formula, method, remark, barrier to pass through the sheet from where it lands [eV]
individual Pb atom on substrate-free graphene with an isolated C monovacancy, r²SCAN+rVV10, not checked against measurements, 5.90
one Cs atom on free-standing monolayer h-BN with a divacancy, RPBE on r²SCAN+rVV10 geometries, not checked against measurements, 5.72